First-principles data

Crystal  Space group  Method  Result
AsIn4Sb3  P-43m  DFT (PBE)  density ρ 5.373 g/cc; nearest-neighbor distance averaged over all atoms 2.779 Å; lattice parameter a 6.526 Å; average nearest-neighbor distance around As (CN = 4) 2.730 Å; average nearest-neighbor distance around Sb (CN = 4) 2.859 Å
GeSi2Sn  P3m1  DFT (PBEsol)  density ρ 4.261 g/cc; nearest-neighbor distance averaged over all atoms 2.461 Å; lattice parameter a 4.066 Å; unit-cell edge length c 6.736 Å; average nearest-neighbor distance around Si (CN = 4) 2.504 Å; average nearest-neighbor distance around Ge (CN = 4) 2.455 Å